Computed values

At the HSE06 on r2SCAN+rVV10 geometries level, Be-doped layered hexagonal ZnO (25% of cation sites, layers held flat) (epitaxial constraint: wurtzite-phase (0001), biaxial strain -2%, single quasirandom configuration, Zn36Be12O48) (remark: not checked against measurements) shows a valence band offset (this phase's VBM minus the wurtzite film's, aligned on the anions) of -0.01 eV and a conduction band minimum relative to that of the wurtzite film, aligned at the anions of -0.11 eV.